First-principles data

According to r²SCAN, Zn2ScY6 (C2/m, #12) has a Fermi-level density of states of 0.84 per eV per atom. At the r²SCAN+U level, MnNiF6 (R-3, #148) shows a bulk modulus B_0 of 40 GPa. At the r²SCAN level, Ca3Au3Ga2 (Cmcm) shows a shortest Au–Ga distance of 2.58 angstrom, a shortest Ca–Au distance of 3.06 angstrom and a shortest Ca–Ga distance of 3.14 angstrom. According to r²SCAN, AlSc2Li3S6 (C2/m, #12) has a V/N of 17.3 Å^3/atom. At the r²SCAN+rVV10 level, C11H15NO2 (P21, #4) shows a mean Bader charge on carbon atoms of 0.15 e, a mean Bader charge on hydrogen atoms of 0.14 e, a mean Bader charge on oxygen atoms of -1.20 e and a mean Bader charge on nitrogen atoms of -1.26 e. At the r²SCAN level, ZrNb14W (Cmmm) shows an absorptive part of the interband relative permittivity at 0.5 eV of 64, an absorptive part of the interband relative permittivity at 0.75 eV of 18, an absorptive part of the interband relative permittivity at 1 eV of 12, an absorptive part of the interband relative permittivity at 1.25 eV of 13, an absorptive part of the interband relative permittivity at 1.5 eV of 15 and an absorptive part of the interband relative permittivity at 2 eV of 17. At the r²SCAN+U+rVV10 level, FeP5O15 (P21/m, #11) shows a bulk modulus B_0 of 31 GPa. At the r²SCAN level, Sc3TaMn8 (P1) shows a V/N of 15.9 Å^3/atom. At the r²SCAN level, Mg4In2Bi (I-42d) shows a mean imaginary part of the interband dielectric function from 800 to 2500 nm of 74. At the r²SCAN level, SnTiHfO6 (P42nm, #102) shows a valence-band separation E_v1 − E_v2 of 0.29 eV. At the r²SCAN level, KOH·H2O (P21/c, #14) shows a stiffness matrix element C11 of 49.8 GPa, a stiffness matrix element C12 of 14.7 GPa, a stiffness matrix element C13 of 22.2 GPa, a stiffness matrix element C22 of 49.6 GPa, a stiffness matrix element C23 of 13.5 GPa and a stiffness matrix element C33 of 52.8 GPa. At the r²SCAN level, RuCoMn6 (Cmmm, #65) shows a C_abs/V of a small sphere in water (400–700 nm) of 10 μm²/μm³ and a C_abs/V of a small sphere in water (700–1350 nm) of 4.2 μm²/μm³. At the r²SCAN level, Ir3YGe2 (P6/mmm, #191) shows a Fermi-level density of states of 0.24 per eV per atom. According to r²SCAN, ScLa3 (Pm-3m, #221) has a bulk modulus B_0 of 30 GPa. At the HSE level, NaFr2AsBr6 (Fm-3m, #225) shows a computed smallest valence-to-conduction band separation at the same k-point of 3.43 eV, a computed E_g^SOC of 3.14 eV and a computed SOC-corrected minimum direct gap of 3.36 eV. According to r²SCAN+rVV10, VU2Rb2Se6 (C2/m, #12) has a V/N of 31.0 Å^3/atom. At the r²SCAN level, CuHfSi2 (P4/nmm, #129) shows a Fermi-level density of states of 0.34 per eV per atom. According to r²SCAN shifted to the HSE06 gap, Li4ZnN6H12 (C2221, #20) has a RI (long-wavelength limit) of 1.62, a high-frequency dielectric constant of 2.62, a n at 589 nm of 1.64, a long-wavelength birefringence of 0.043, a birefringence at 589 nm of 0.052 and an Abbe number V_d of 40. At the r²SCAN level, Ga3Rh2Ca2 (C2/m, #12) shows a stiffness matrix element C44 of 80.0 GPa, a stiffness matrix element C55 of 39.7 GPa, a stiffness matrix element C66 of 29.8 GPa, a stiffness matrix element C15 of -3.1 GPa, a stiffness matrix element C25 of 10.1 GPa and a stiffness matrix element C35 of 26.3 GPa. According to r²SCAN+rVV10, Sr4Ca2Bi5 (Ibam) has a plasma frequency of 1.41 eV, a Fermi velocity v_F (rms) of 2.79 ×10⁵ m/s, a ρ_0 × λ of 78.7 ×10⁻¹⁶ Ω m², a minimum plasma energy ħω_p of 1.03 eV, a Drude plasma energy (maximum over directions) of 1.89 eV and a ρλ product along the best axis of 46.9 ×10⁻¹⁶ Ω m². According to r²SCAN+U, V4MgO10 (Pm, #6) has a stiffness matrix element C11 of 193 GPa, a stiffness matrix element C12 of 64.2 GPa, a stiffness matrix element C13 of 41.1 GPa, a stiffness matrix element C22 of 267 GPa, a stiffness matrix element C23 of 77.7 GPa and a stiffness matrix element C33 of 93.4 GPa. At the r²SCAN level, Zr2Sc3MgN6 (C2/m, #12) shows a bulk modulus B_0 of 219 GPa. At the r²SCAN level, Ru4TbP12 (Im-3, #204) shows a Fermi-level density of states of 0.24 per eV per atom. According to r²SCAN, HfNi2Sb (P63/mmc, #194) has a V/N of 15.6 Å^3/atom.